At the HISS level, a Si dangling bond (backed by three Si, a centre of the Pb family) near the interface of Si(001) surface covered with Si4O5N2 (0.9 Å into the Si from interface 1, total charge +1, reaction: Si-H → bare Si + H on a nearby anion) (remark: one path at one site in one model; the same calculation in HSE06 missed its lab check) shows a product-state energy relative to the isolated neutral passivated site and a hole at the top of the Si valence band of 1.11 eV.

According to HISS, a near-interface Si dangling bond backed by three Si, Al2O3 on Si(001) (0.9 Å into the Si from interface 1, the upper (001) face of Si against Al2O3, total charge +1, reaction: Si-H → bare Si + H in a nearby bond) (remark: one path at one site in one model; the products have a lower arrangement; the same calculation in HSE06 missed its lab check) has a product-state energy relative to the isolated neutral passivated site and a hole at the top of the Si valence band of 1.25 eV.